First-principles data

Q: What does RPBE give for an O vacancy near the interface of amorphous HfO2 on amorphous InGaZnO4 (1.5 Å into the amorphous HfO2 from interface 2, total charge 0, reaction: the O vacancy + H2 → 2 H on its cations) (remark: one path at one site in one model; not checked against measurements)?
A: The activation energy of the reverse reaction is 0.87 eV.

Q: What does ωB97M-V//r²SCAN+rVV10 with a CCSD(T) cluster correction give for the reaction O-H* + O-AlCl2* → (O)2AlCl* + HCl (later ligand exchange; following O-H* + AlCl3 → O-AlCl2* + HCl; the grafted Al is bonded to one O and one OH of the surface) on amorphous SiO2 with 4.1 OH groups per square nanometer (A = 1.45 nm² per surface cell) (remark: r2SCAN+rVV10 missed its lab check on barriers; one patch of a glass that a learned potential made; other bonds change too)?
A: The backward barrier from the adsorbed products is 0.27 eV and the maximum uphill energy along the full pathway through desorption, from any state to any later one is 1.78 eV.

Q: What does r²SCAN+rVV10 give for the etch step (*N)SiF3 + H2O(g) + H2O(g) → *NH + H2O(g) + SiF3(OH)(g) (H2O breaking the last Si-N back bond, with a second H2O as the proton's relay; once the site has reacted with 2 HF; the site also has a dative bond) on (0001) surface of β-Si3N4 with 6.0 NH2 nm⁻² and 6.0 NH nm⁻² (surface area of 1.50 nm² per cell) (remark: this method missed its lab check on barriers; a higher saddle may lie on the way; other bonds change too; the by-product is still bonded; the reference surface relaxed to a lower form)?
A: The backward barrier from the adsorbed product state is 1.44 eV and the effective activation energy Ea,eff (largest uphill climb from any state to a later one, desorption included) is 1.44 eV.

Task: estimate the HSE06-D3(BJ)//r²SCAN+rVV10 result for the reaction GaCl3(g) → GaCl2* + Cl* (dissociative adsorption; the two halves go to opposite ends of two neighbouring dimers) at whichever two nearby dimer atoms give the lowest path (bare Ge and bare Ge) on clean Ge(001)-(2×1) surface (A = 2.56 nm² per surface cell) (remark: r2SCAN+rVV10 missed its lab check on barriers; a higher saddle may lie on the way; a lower path may exist; other bonds change too).
Answer: reverse reaction barrier 0.70 eV

Task: estimate the DFT-r2SCAN result for a regular In-O bond near the amorphous Al2O3/bixbyite In2O3(001) interface (0.3 Å into the amorphous Al2O3 from interface 1, total charge 0, reaction: In-O + H2 → In-H + H-O) (remark: one path at one site in one model; the bonds that change differ from those named; the products have a lower arrangement; not checked against measurements).
Answer: activation energy of the reverse reaction 0.65 eV and energy of the final state relative to the initial state -0.42 eV

Task: estimate the HISS result for near-interface regular oxygen atom, a-SiO2 on a-InGaZnO4 (5.6 Å into the amorphous SiO2 from interface 1, total charge +1, reaction: O-H → H on another O, sought towards the channel's middle) (remark: one path at one site in one model; the products have a lower arrangement; not checked against measurements).
Answer: activation energy of the reverse reaction 0.73 eV and energy of the final state relative to the initial state -0.25 eV

Task: estimate the HISS result for a V_O defect in the vicinity of the interface between HfO2/SiO2 and Si0.75Ge0.25(001) coherently strained to Si (0.7 Å into the amorphous SiO2 from interface 1, the upper (001) face of Si0.75Ge0.25 against SiO2, total charge 0, reaction: Si-Si + H2 → Si-H + H-Si) (remark: one path at one site in one model; not checked against measurements).
Answer: activation energy of the reverse reaction 2.67 eV

Q: What does rev-vdW-DF2//r²SCAN+rVV10 give for the etch step *AsH2 + *AsH → *As + AsH3(g) (AsH3 forming from AsH2 and a neighbouring AsH; once the site has reacted with 3 HF) on clean In0.5Ga0.5As(110) (surface area of 1.46 nm² per cell) (remark: not checked against measurements; a higher saddle may lie on the way; the alloy is an ordered stand-in; the initial surface may have a lower form; the saddle covers only a later part of the step; the saddle covers only part of the step)?
A: The backward barrier from the adsorbed product state is 0.20 eV.